Calculations on N on Si's site with added H near the SiO2/Si(001) interface, model 2 (0.8 Å from interface 1 on the amorphous SiO2 side) with TASK (remark: one site in one model; one charge is only metastable; includes a wider rearrangement of the stack; its rebonding leaves an atom further out short of a bond; its depth differs with its charge; the same calculation in HSE06 missed its lab check) yield a transition level above valence band of Si (+2/+1) of -0.17 eV, a transition level above valence band of Si (+2/0) of -0.97 eV and a transition level above valence band of Si (+1/0) of -1.77 eV. With r²SCAN ΔSCF on r²SCAN+rVV10 geometries, we obtain for a C atom (in CHF2; bonded to H and 2 F, and to C of the surface) of reacted CF2 (turned into CHF2 (with H from the slab, on C)) on α-cristobalite SiO2(101) with a surface Si–CH3 density of 4.9 nm⁻² (at a coverage of 0.61/nm²) (remark: its lab check passed, but had no case like this; other products may be lower) a core-level C 1s binding energy (from the vacuum level of the adsorbate-free surface, calibrated to one measured line) of 294.59 eV. Calculations on a parallel bilayer of boron phosphide sliding from Ab Bc to Ab Ca stacking (sites lettered from the bottom, anions in capitals) with r²SCAN+rVV10 (remark: not checked against measurements) yield an energy of a shear domain wall (Frenkel-Kontorova model) of 0.697 eV/nm, an energy of a tensile domain wall (Frenkel-Kontorova model) of 1.144 eV/nm and a width of a tensile domain wall (Frenkel-Kontorova model) of 9.41 nm. Calculations on initially bare bixbyite Y2O3(111), after adsorbing 3.1 HBr per nm² (1.94 nm² cell) with r²SCAN+rVV10 (remark: a rebuilt layer, which a real surface needn't reach) yield a mean Bader charge (added Br bonded to 3 Y) of -0.77 e and a mean Br-Y bond length (added Br bonded to 3 Y) of 3.032 Å. Calculations on an O atom (bonded to 2 In and 1 Ga; to 1 In and 2 Ga without the defect; 2.52 Å from the defect) at interstitial H (charge -1; as H on metal; nearest metals Ga at 1.6 Å, In at 2.3 Å, In at 3.0 Å, Ga at 3.4 Å and In at 3.5 Å) in amorphous In-Ga oxide (In:Ga = 3:1) with HSE06 on r²SCAN geometries (remark: such values missed their lab check; a learned potential made the glass; usually not the lowest form at this charge; includes a lasting rearrangement of the glass) yield a quadrupole coupling C_Q of ¹⁷O of 5.09 MHz. Calculations on a Ga atom (bonded to 4 O; 3.14 Å from the defect) at an O vacancy (charge +2; the missing O was bonded to 3 Ga; nearest metals Ga at 2.1 Å, Ga at 2.5 Å, Ga at 2.8 Å, Ga at 3.1 Å and Ga at 3.2 Å) in a-InGaO (In:Ga = 1:5) with LAK on r²SCAN geometries (remark: such values missed their lab check; a learned potential made the glass) yield a quadrupole coupling C_Q of ⁷¹Ga of -24.9 MHz. With HSE06 on r²SCAN geometries, we obtain for an O atom (bonded to 1 Ga and 3 Zn; 2.72 Å from the defect) at an O vacancy with one H 3.8 Å away (charge -1; as H on metal; the missing O was bonded to 1 In, 1 Ga and 2 Zn; the metals nearest to the vacant site are Zn at 1.6 Å, In at 1.6 Å, Zn at 2.1 Å, Zn at 2.4 Å and Ga at 2.9 Å) in amorphous 1:1:4 indium-gallium-zinc oxide (remark: such values missed their lab check; a learned potential made the glass; it may ionize in a larger cell; metals trap two of the electrons, and in HSE06 such forms are almost never as stable as charge +1) a quadrupole coupling C_Q of ¹⁷O of -2.70 MHz. With HSE06 hybrid DFT, we obtain for a fluorine substitutional on oxygen next to a titanium substitutional on hafnium (F_{O}–Ti_{Hf}) in HfO2 (Pca21) (charge +2, spin 1/2, on the O site with 3 Hf at a mean 2.10 Å, about C1 symmetry, nucleus: O with 1 Ti at 1.88 Å and 2 Hf at 2.26 to 2.51 Å, 2.23 Å from the atom with the most spin) (remark: the electron may be partly the host's own) a net p spin on the atom (in its PAW sphere) of 0.333 electrons. With DFT (PBEsol), we obtain for Bi_1 on Hf(0001) a distance to the nearest Hf atom (at its lowest site) of 2.98 Å, a height above the clean surface's outermost atom (at its lowest site) of 2.37 Å, a magnitude of its Hirshfeld spin moment (at its lowest site) of 0.00 μB and an energy in the hcp hollow less that in the fcc hollow of -0.071 eV. With r²SCAN+rVV10//rev-vdW-DF2, we obtain for the reaction cyclo[C(CH2CH)CHCHCHCH]* + O* → cyclo[C(CH2C)CHCHCHCH]* + OH* on Ir(100) (remark: not checked against measurements) a reaction energy (each species adsorbed separately) of -0.26 eV. With HSE06 hybrid DFT, we obtain for a calcium substitutional on gallium (Ca_{Ga}) in β-Ga2O3 (charge 0, spin 1/2, on the Ga site with 6 O at a mean 2.00 Å, about C1 symmetry, nucleus: O with 3 Ga at 1.86 to 1.95 Å, 2.77 Å from the atom with the most spin) a principal ¹⁷O hyperfine value (smallest in size) of -0.27 MHz, a principal ¹⁷O hyperfine value (middle in size) of -0.55 MHz, a principal ¹⁷O hyperfine value (largest in size) of -21.5 MHz and a core-polarization part of the isotropic ¹⁷O hyperfine coupling of 5.59 MHz. Calculations on WSe2 (P63/mmc) (2H, uniaxial tensile stress along [10-10]) with rev-vdW-DF2 (remark: not checked against measurements) yield an engineering tensile strain at the peak stress of 27.5 %. Calculations on an ordered monolayer of the amine C12H27N (R-NH2 → RNH2*, R = dodecyl) on pristine TiC(100) with BEEF-vdW on rev-vdW-DF2 geometries (remark: this kind of calculation missed its lab check) yield a packing density with the lowest energy per molecule (out of 3.57, 4.29 and 5.36) of 4.29 molecules/nm². Calculations on amorphous In2O3 (in cells of 150 atoms) with HSE06 hybrid DFT (remark: a learned potential made the glass) yield a share of the lowest empty state on In of 48 % and a share of the lowest empty state on O of 52 %. Calculations on an O atom (bonded to 3 Zn at 1.86 to 1.89 Å) in amorphous In-Ga-Zn oxide (In:Ga:Zn = 1:3:6) (defect-free, quenched sample 7) with LAK on r²SCAN geometries (remark: such values missed their lab check; a learned potential made the glass) yield a quadrupole coupling C_Q of ¹⁷O of 4.17 MHz. With r²SCAN-D4/SMD//B3LYP-D4, we obtain for the aqueous cleavage of the Si-O bond of Si(OH)F2-OSiH3 (a cluster model of SiO2) by acetic acid (3 further explicit waters, etchant at 1 mol/L, associative path) (remark: this method missed its lab check) a Gibbs energy of the product complex relative to the separated reactants (25 °C) of 37.8 kJ/mol.